First-principles data

Zn<sub>2</sub>Al (Pmma) by r2SCAN meta-GGA => ρ 5.84 g cm⁻³, formation energy with respect to competing phases 43 meV per atom, cohesive energy 2.13 eV/atom, total DOS at the Fermi energy 0.29 per eV per atom
Zr<sub>4</sub>C<sub>3</sub>O<sub>2</sub> (R-3m) by r2SCAN meta-GGA => ρ 6.37 g cm⁻³, formation energy with respect to competing phases 100 meV per atom, cohesive energy 7.50 eV/atom, total DOS at the Fermi energy 0.09 per eV per atom
ordered Cs<sub>0.5</sub>K<sub>0.5</sub>Sc<sub>4</sub>Zr<sub>3</sub>N<sub>8</sub> (P2/m) by r2SCAN meta-GGA => ρ 5.29 g cm⁻³, formation energy with respect to competing phases 24 meV per atom, cohesive energy 6.41 eV/atom, total DOS at the Fermi energy 0.08 per eV per atom
RbNaLiTlF<sub>6</sub> (P2<sub>1</sub>) by r2SCAN meta-GGA => ρ 5.08 g cm⁻³, formation energy with respect to competing phases 53 meV per atom, cohesive energy 3.71 eV/atom
AgAlP2S6 (P-31c) by r²SCAN+rVV10 => ρ 3.18 g cm⁻³, formation energy with respect to competing phases -13 meV per atom, cohesive energy 3.78 eV/atom
CaLaBiHfO<sub>6</sub> (R3) by r2SCAN meta-GGA => ρ 7.40 g cm⁻³, formation energy with respect to competing phases 79 meV per atom, cohesive energy 6.19 eV/atom
SrPdSe (Cmcm) by r2SCAN meta-GGA => ρ 6.16 g cm⁻³, formation energy with respect to competing phases 252 meV per atom, cohesive energy 4.14 eV/atom
CsBa6Zr7O21 (P63/mmc) by r2SCAN meta-GGA => ρ 6.00 g cm⁻³, formation energy with respect to competing phases 58 meV per atom, cohesive energy 6.61 eV/atom, total DOS at the Fermi energy 0.13 per eV per atom
Mo<sub>2</sub>CoGa<sub>3</sub> (P4<sub>1</sub>32) by DFT-LDA => ρ 9.71 g cm⁻³, formation energy with respect to competing phases 80 meV per atom, total DOS at the Fermi energy 0.57 per eV per atom
BC<sub>2</sub>N (R3m) by r²SCAN+rVV10 => ρ 3.49 g cm⁻³, formation energy with respect to competing phases 242 meV per atom, cohesive energy 7.09 eV/atom
CsTi<sub>3</sub>Bi<sub>3</sub> (C2/m), without spin polarization by r²SCAN+rVV10 => ρ 7.74 g cm⁻³, cohesive energy 3.69 eV/atom, total DOS at the Fermi energy 0.938 per eV per atom
LiAlGeTe<sub>4</sub> (I-4) by r2SCAN meta-GGA => ρ 4.46 g cm⁻³, formation energy with respect to competing phases 18 meV per atom, cohesive energy 3.08 eV/atom
TaMoAs (P4/nmm) by r²SCAN+rVV10 => ρ 11.61 g cm⁻³, formation energy with respect to competing phases 108 meV per atom, cohesive energy 6.13 eV/atom, total DOS at the Fermi energy 0.34 per eV per atom
In<sub>2</sub>SnN<sub>2</sub> (P6<sub>3</sub>/mmc) by r2SCAN meta-GGA => ρ 7.16 g cm⁻³, cohesive energy 3.18 eV/atom, total DOS at the Fermi energy 0.112 per eV per atom
TaMnGa4Al2 (P4/mmm) by r2SCAN meta-GGA => ρ 7.84 g cm⁻³, formation energy with respect to competing phases 106 meV per atom, cohesive energy 3.86 eV/atom, total DOS at the Fermi energy 0.18 per eV per atom
CsSc<sub>3</sub>Te<sub>4</sub> (P-3m1) by r2SCAN meta-GGA => ρ 5.20 g cm⁻³, formation energy with respect to competing phases 4 meV per atom, cohesive energy 4.13 eV/atom, total DOS at the Fermi energy 0.35 per eV per atom
TaIrSn (P42/mmc) by r2SCAN meta-GGA => ρ 13.62 g cm⁻³, cohesive energy 6.42 eV/atom, total DOS at the Fermi energy 0.062 per eV per atom
K<sub>3</sub>TaTe<sub>4</sub> (Pmn2<sub>1</sub>) by r²SCAN+rVV10 => ρ 4.17 g cm⁻³, formation energy with respect to competing phases 25 meV per atom, cohesive energy 3.56 eV/atom
Li<sub>2</sub>WO<sub>4</sub> (R-3) by r2SCAN meta-GGA => ρ 4.60 g cm⁻³, formation energy with respect to competing phases -33 meV per atom, cohesive energy 5.63 eV/atom
Be<sub>2</sub>ReO(OH)N<sub>2</sub> (Pmn2<sub>1</sub>) by r²SCAN+rVV10 => ρ 7.02 g cm⁻³, formation energy with respect to competing phases 31 meV per atom, cohesive energy 5.80 eV/atom
K<sub>2</sub>PbSnI<sub>2</sub>Cl<sub>4</sub> (P2<sub>1</sub>/c) by r²SCAN+rVV10 => ρ 3.86 g cm⁻³, formation energy with respect to competing phases 46 meV per atom, cohesive energy 3.13 eV/atom
BaTcO<sub>3</sub> (P6<sub>3</sub>/mmc) by r2SCAN meta-GGA => ρ 6.80 g cm⁻³, formation energy with respect to competing phases 9 meV per atom, cohesive energy 5.76 eV/atom
LiOH·H<sub>2</sub>O (Ima2) by r²SCAN+D4 => ρ 1.56 g cm⁻³, formation energy with respect to competing phases 19 meV per atom [lab value: LiOH(H2O) (monoclinic, C2/m): density 1.51 g/cm³]
CsPrPdO<sub>3</sub> (C2/m) by HSE06 hybrid DFT => ρ 6.68 g cm⁻³, formation energy with respect to competing phases -26 meV per atom